monoclinic CdHgO2 [C2/m] by r²SCAN => volumetric mass density 8.82 g/cc, decomposition energy ΔEd (compound minus competing phases) -17 meV/atom, crystal binding energy relative to isolated atoms 2.64 eV per atom
tetragonal IrO6Sc2 [P42/mnm] by r²SCAN => volumetric mass density 5.98 g/cc, decomposition energy ΔEd (compound minus competing phases) 47 meV/atom, crystal binding energy relative to isolated atoms 6.00 eV per atom
tetragonal Fe31HfPd32 [I4/mmm] by r²SCAN => volumetric mass density 9.98 g/cc, decomposition energy ΔEd (compound minus competing phases) 30 meV/atom, crystal binding energy relative to isolated atoms 4.55 eV per atom, Fermi-level density of states 0.57 per eV per atom
Hf4N3 [R3m] by r²SCAN => volumetric mass density 13.57 g/cc, decomposition energy ΔEd (compound minus competing phases) 53 meV/atom, crystal binding energy relative to isolated atoms 7.39 eV per atom, Fermi-level density of states 0.38 per eV per atom
orthorhombic BaIn2 [Imma] by r²SCAN+rVV10 => volumetric mass density 6.37 g/cc, decomposition energy ΔEd (compound minus competing phases) -68 meV/atom, crystal binding energy relative to isolated atoms 3.17 eV per atom, Fermi-level density of states 0.18 per eV per atom
orthorhombic NiTeO3 (nickel tellurite) [Pnma] by r²SCAN+U => volumetric mass density 6.63 g/cc, decomposition energy ΔEd (compound minus competing phases) 44 meV/atom
melilite-type Ba2Ge2MgO7 by r²SCAN => volumetric mass density 4.71 g/cc, decomposition energy ΔEd (compound minus competing phases) -16 meV/atom, crystal binding energy relative to isolated atoms 5.36 eV per atom
Ti35Re [P-6m2] by r²SCAN => volumetric mass density 5.00 g/cc, decomposition energy ΔEd (compound minus competing phases) 60 meV/atom, crystal binding energy relative to isolated atoms 4.74 eV per atom, Fermi-level density of states 1.04 per eV per atom